{"formula": "hexagonal Lu2Ni2Te", "sg": "P-6m2", "xc": "PBEsol+DMFT", "largest persistent d-electron local moment in the paramagnet [Bohr magnetons]": 0.101, "largest instantaneous d-electron local moment [Bohr magnetons]": 1.009, "m*/m_band": 1.241}